Computed values

1. Al + Sr system (two neutral atoms in free space), b = 0 trajectory on the lowest electronic state found, as a function of relative translational energy: scalar-relativistic CCSD(T) (remark: not checked against measurements) distance of closest approach (at 1000 eV) 0.505 Å, distance of closest approach (at 3000 eV) 0.3295 Å
2. Ca + Os system (two neutral atoms in free space), b = 0 trajectory on the lowest electronic state found, as a function of relative translational energy: scalar-relativistic CCSD(T) (remark: not checked against measurements; lacks spin-orbit coupling, which matters here) distance of closest approach (at 3 eV) 1.755 Å, distance of closest approach (at 10 eV) 1.535 Å, distance of closest approach (at 30 eV) 1.321 Å, distance of closest approach (at 100 eV) 1.069 Å
3. an isolated pair of neutral Hg and Tl atoms, lowest electronic state found, head-on collision, by centre-of-mass energy: scalar-relativistic MP2 (remark: not checked against measurements; lacks spin-orbit coupling, which matters here) distance of closest approach (at 1 eV) 2.317 Å, distance of closest approach (at 3 eV) 2.124 Å, distance of closest approach (at 10 eV) 1.870 Å, distance of closest approach (at 30 eV) 1.619 Å, distance of closest approach (at 100 eV) 1.333 Å
4. Co + Ta system (two neutral atoms in free space), b = 0 trajectory on the lowest electronic state found, as a function of relative translational energy: scalar-relativistic Hartree-Fock (remark: not checked against measurements) distance of closest approach (at 300 eV) 0.844 Å, distance of closest approach (at 1000 eV) 0.640 Å, distance of closest approach (at 3000 eV) 0.4648 Å
5. Ne + Ti system (two neutral atoms in free space), b = 0 trajectory on the lowest electronic state found, as a function of relative translational energy: scalar-relativistic CCSD(T) (remark: not checked against measurements) distance of closest approach (at 1 eV) 1.953 Å, distance of closest approach (at 3 eV) 1.643 Å, distance of closest approach (at 10 eV) 1.364 Å, distance of closest approach (at 30 eV) 1.109 Å, distance of closest approach (at 100 eV) 0.810 Å, distance of closest approach (at 300 eV) 0.589 Å
6. Fe + Zr system (two neutral atoms in free space), b = 0 trajectory on the lowest electronic state found, as a function of relative translational energy: scalar-relativistic PBE0 (remark: not checked against measurements) distance of closest approach (at 1 eV) 1.547 Å, distance of closest approach (at 3 eV) 1.483 Å, distance of closest approach (at 10 eV) 1.358 Å, distance of closest approach (at 30 eV) 1.199 Å, distance of closest approach (at 100 eV) 0.988 Å, distance of closest approach (at 300 eV) 0.793 Å
7. O + Ir system (two neutral atoms in free space), b = 0 trajectory on the lowest electronic state found, as a function of relative translational energy: scalar-relativistic PBE0 (remark: not checked against measurements; lacks spin-orbit coupling, which matters here) distance of closest approach (at 1 eV) 1.332 Å, distance of closest approach (at 3 eV) 1.294 Å, distance of closest approach (at 10 eV) 1.205 Å, distance of closest approach (at 30 eV) 1.068 Å, distance of closest approach (at 100 eV) 0.870 Å
8. Li + N system (two neutral atoms in free space), b = 0 trajectory on the lowest electronic state found, as a function of relative translational energy: scalar-relativistic Hartree-Fock (remark: not checked against measurements) distance of closest approach (at 1000 eV) 0.1463 Å, distance of closest approach (at 3000 eV) 0.0684 Å